* free-standing ZrO<sub>2</sub> slab (parent phase: polar orthorhombic Pca21, orientation: (101), cation layers: 8), P ∥ c, 3 H<sub>2</sub>O(ads) per face, 37 Å² cell: r2SCAN+rVV10 (remark: not checked against measurements; it may have no barrier to the lower form; only metastable) change from the bulk in the spacing between cation layers 4 and 5 (counted from the polarization's positive face) 0.8 %, change from the bulk in the spacing between cation layers 6 and 7 (counted from the polarization's positive face) 0.9 %
* hydroxylated m-HfO<sub>2</sub>(-111) surface (OH coverage: 2.3 nm⁻² terminal, 2.3 nm⁻² bridging), band of the bend of OH bonded to Hf (one mode per cell) at the reacting site before the step O-H* + Si(nPr)Cl3 → O-Si(nPr)Cl2* + HCl, in-plane cell area of 1.3 nm²: r2SCAN+rVV10 (remark: not checked against measurements) infrared intensity (per cell, field normal to the surface) 23 km/mol
* amorphous InGaZnO4 of low density (5.24 g/cm³), Zn atom (neighbours O at 1.86 and 2.00 Å; H at 1.64 Å; nearest metal Ga at 2.74 Å; 1.59 Å from the defect) at an O vacancy holding one H (charge 0; as H on metal; the missing O was bonded to 2 Ga and 1 Zn; nearest metals Zn at 1.6 Å, Ga at 1.9 Å, Ga at 2.7 Å, Zn at 2.8 Å and Zn at 3.6 Å): LAK on r2SCAN geometries (remark: a learned potential made the glass; this form is never the stable one in HSE06) net s spin on the atom (in its PAW sphere) -0.001 electrons, net p spin on the atom (in its PAW sphere) 0.035 electrons, net d spin on the atom (in its PAW sphere) 0.021 electrons
* Hf(NMe2)4 adsorbed on Ge(111), with one H on each top Ge atom, coverage 0.80 per nm², intact: r2SCAN+rVV10 (remark: not checked against measurements) adsorption energy (negative if bound) -0.60 eV
* Si nitride Si-N bond cleavage by HF<sub>2</sub>⁻ (Si(NH<sub>2</sub>)<sub>3</sub>-NH<sub>2</sub> cluster, aqueous phase), with 4 extra explicit water molecules and 1 M etchant, via an associative route other than the lowest route identified: ωB97M-V/C-PCM//B3LYP-D4 (remark: this method missed its lab check; ωB97M-V's Si-N barriers are far below those from measured etch rates) Gibbs energy barrier at 25 °C (largest rise from the reactants or any minimum reached first) 48.9 kJ/mol
* Co(iPr-dad)2/SiHCl<sub>3</sub>/H<sub>2</sub> thermal ALD process for CoSi on CoSi(100) with mixed Co/Si termination, doses: 10 Pa for 2 s then 100 Pa for 10 s then 100 Pa for 10 s, with 5 s purges, iPr-dad: 1,4-diisopropyl-1,4-diazabutadiene: a mean-field microkinetic model on rev-vdW-DF2 (worse than guessing on published processes) (remark: this model missed its lab check; the model has no sink for the precursor's carbon, so any that stays limits growth; some by-products' volatility is assumed; self-limited growth, with solid SiC favoured) net Co growth per cycle (200 °C) 1.0 atoms/nm², net Si growth per cycle (200 °C) 1.0 atoms/nm²
* the gas-phase protolysis Pt(CH3O)F5 + CH3OH → Pt(CH3O)2F4 + HF: ωB97X-D3(BJ) (remark: a species has a lower, rearranged form) reaction entropy at 298 K and 1 bar -33.8 J/(mol K), zero-point contribution to the reaction enthalpy -9.0 kJ/mol
* reaction Ru(hfac)2(CO)2* → Ru(CF3C(O)CC(CF3)O)(hfac)(CO)2* + H* on Ru(0001) precovered with 15.7 Zn per nm², 1.59 nm² cell, hfac: hexafluoroacetylacetonate: RPBE//rev-vdW-DF2 (remark: the barrier may be too high, as the path starts above the reactants' lowest state; the clean surface was searched harder than the layer; it binds differently on the clean surface) energy of the transition state less that on the clean surface, both relative to the gas 2.54 eV